Task: estimate the r2SCAN meta-GGA result for the (001) surface plane of Nb2Se (C2/m).
Answer: adsorption energy of whole H2O in r2SCAN -0.64 eV

Task: estimate the r2SCAN meta-GGA result for the (100) surface plane of B1 NdTe.
Answer: adsorption energy of whole H2O in r2SCAN -0.70 eV

Q: What does r2SCAN meta-GGA give for the (10-10) surface of LaMg3Sb3 (P63/mmc)?
A: The adsorption energy of whole H2O in r2SCAN is -1.19 eV.

Q: What does r2SCAN meta-GGA give for the (112) surface of Ti2Ni3Rh3 (Pmmm)?
A: The adsorption energy of whole H2O in r2SCAN is -0.84 eV.